Formula & System & Theory & Remark & Zr 3d5/2 binding energy (referenced to the vacuum level of the adsorbate-free surface, calibrated to one measured line) [eV] \\
\hline
clean m-ZrO$_2$(-111) & surface Zr atom (bonded to 6 O, and to Cl of the adsorbate; 1.4 Å below the adsorbate-free surface's top heavy atom) beside intact adsorbed SiH2Cl2, coverage = 0.75/nm2 & PBEsol ΔSCF on r²SCAN+rVV10 geometries & its lab check passed, but had no case like this; its calibration, in a metal, may not carry over; at best metastable, as a reacted form is lower; less sure for a transition metal in a compound & 186.51 \\